DFT results

PBEsol ΔSCF on r2SCAN+rVV10 geometries run on bare GaAs(110), surface As atom (bonded to 2 Ga, and to O of the adsorbate; 0.2 Å above the adsorbate-free surface's top heavy atom) beside intact adsorbed RuO4, coverage 0.74 per nm² (remark: its lab check passed, but had no case like this; partly dissociated, with a bond stretched by over 18%; a bond of the surface opens) finished: As 3d5/2 chemical shift referenced to the substrate's own As 3d5/2 line = 0.43 eV